Computed values

Crystal, Symmetry, Functional, N(E_F) [per eV per atom]
tetragonal BaRh2GeAs, I4mm, DFT (r2SCAN), 0.44
BaCa2Au2, Cmc21, DFT (r2SCAN), 0.64